compound & symmetry & case & method & remark & result \\
\hline
β-Ga2O3 & C2/m & C on O's site next to a vacancy of O, charge -1, spin 1/2, on the O site with 3 Ga at a mean 1.91 Å and the O site with 4 Ga at a mean 2.01 Å, about Cs symmetry, nucleus: O with 3 Ga at 1.84 to 1.94 Å, 3.27 Å from the atom with the most spin, mean of 2 alike & r2SCAN on HSE06 geometries & this charge is never the stable one; in a test radical the isotropic part was over 25% off the all-electron value & isotropic ¹⁷O hyperfine constant A_iso -13.1 MHz; ¹⁷O anisotropic HFCC A_aniso (A∥ = A_iso + 2A_aniso) -2.40 MHz \\
amorphous InGaZnO₄ with a surface OH density of 6.9 nm⁻² & - & band of the rock of CH3 bonded to Si (the highest in wavenumber of 3 such; 3 modes per cell) at the reacting site after the step O-H* + SiMe3(NMe2) → O-SiMe3* + HNMe2, 1.2 nm² cell & rev-vdW-DF2 & not checked against measurements; one small patch, and a learned potential made the glass; the product may have lower forms & integrated IR absorption intensity per cell, polarised along the surface normal 43 km/mol \\
the reaction CH3* → CH2* + H* on Si-terminated NbSi2(10-12) precovered with 7.8 CH3 per nm² & - & 1.53 nm² cell & rev-vdW-DF2 & not checked against measurements; the surface itself rearranges; the layer rearranges into a higher form than its reference, and a lower one may exist; an adsorbed state may be short-lived; may include a further rebuilding of the surface & surface reaction energy ΔE, each adsorbate in its own cell -0.13 eV \\
short-circuited Ag(001)/wurtzite AlN(0001)/Ag(001) capacitor & - & 8 cation planes thick, fcc Ag strained to fit the film, abrupt single-domain model & TASK on r2SCAN+rVV10 geometries & the same calculation in HSE06 missed its lab check; the electrode is strained by up to 7.0%; an electrode reconstructed & electron SBH at the interface on the tail side of the polarization vector 4.93 eV; n-type Schottky barrier with polarisation pointing towards the interface 3.22 eV; hole barrier height for polarization directed away from the interface 1.04 eV; hole injection barrier at the electrode to which the polarization points 2.74 eV \\